Computed values

unsupported 6-cation-layer HfO2 (111) slab cleaved from the monoclinic P21/c phase, adsorbate-free, 2 Al substituted for Hf and 1 O removed per 49 Å² cell, Al at the film center | LDA on r²SCAN+rVV10 geometries (remark: not checked against measurements) | solution energy (taking up corundum and giving off monoclinic HfO2): 1.575 eV per Al | magnitude of the change on doping in the vacuum-level step: 0.43 eV